First-principles data

Calculations on K3OsN3 (Cmcm) with r²SCAN yield a conduction-band effective mass of 4.70 m_0.
Calculations on AgPdCl4 (P-1) with r²SCAN+rVV10 yield a conduction-band effective mass of 4.40 m_0.
With r²SCAN+rVV10, we obtain for Fr5CuO2Se (P4/mmm) a conduction-band effective mass of 0.46 m_0.
Calculations on CsBa2Zn2F9 (R3m) with r²SCAN yield a conduction-band effective mass of 0.51 m_0.
Calculations on Ag3CoF6 (Immm) with r²SCAN+U yield a conduction-band effective mass of 0.54 m_0.
With r²SCAN+U, we obtain for Li3Ca2MoO6 (C2/m) a conduction-band effective mass of 20.00 m_0.
Calculations on RbCdAuS2 (P2/c) with r²SCAN+rVV10 yield a conduction-band effective mass of 0.42 m_0.
Calculations on Tl2SrUS4 (P2/m) with r²SCAN+rVV10 yield a conduction-band effective mass of 2.30 m_0.
Calculations on zinc selenite (C2/m) with r²SCAN+rVV10 yield a conduction-band effective mass of 0.71 m_0.
With r²SCAN+U, we obtain for TlFe(PO4)2 (I-4m2) a conduction-band effective mass of 16.00 m_0.
With r²SCAN+rVV10, we obtain for Na2Sr3NpS6 (C2/m) a conduction-band effective mass of 11.00 m_0.
With r²SCAN, we obtain for Cu2ScO4 (C2/c) a conduction-band effective mass of 1.60 m_0.
Calculations on BaPbZn2F8 (I-4) with r²SCAN yield a conduction-band effective mass of 0.81 m_0.
Calculations on AgMn(SO4)2 (C2/m) with r²SCAN+U yield a conduction-band effective mass of 7.30 m_0.
With r²SCAN+rVV10, we obtain for AcHBrCl (R3m) a conduction-band effective mass of 0.82 m_0.
With r²SCAN, we obtain for Li5CuF8 (R-3m) a conduction-band effective mass of 5.00 m_0.
With r²SCAN+rVV10, we obtain for C32H36Al2Cl2CrN2S2 (P-1) a conduction-band effective mass of 42.00 m_0.
Calculations on KIn2WF8 (C2/m) with r²SCAN+U yield a conduction-band effective mass of 0.97 m_0.
With r²SCAN+rVV10, we obtain for Cd2SbAt (I-42d) a conduction-band effective mass of 0.07 m_0.
Calculations on C12H14Cl4N4O2Pt (P-1) with r²SCAN+rVV10 yield a conduction-band effective mass of 4.40 m_0.
Calculations on K2Mg[B6O7(OH)6]2·4H2O (P-1) with r²SCAN yield a conduction-band effective mass of 0.60 m_0.
Calculations on Ca6Sb2AsP (P21/c) with r²SCAN+rVV10 yield a conduction-band effective mass of 0.91 m_0.
With r²SCAN, we obtain for TaMnRuSn (F-43m) a conduction-band effective mass of 0.35 m_0.
Calculations on Cs3Pb2Cl4F3 (Imm2) with r²SCAN+rVV10 yield a conduction-band effective mass of 0.56 m_0.